Simulation summary

Within DFT-PBEsol, CsCrTe2 (#160) (+0.5% (0001) biaxial strain) is found to have an electron effective mass of 0.33 m_e.

CF4 (perfluoromethane) (#36) (at a pressure of 1 GPa) was studied in HSE06+D3, where its electron effective mass equals 0.66 m_e.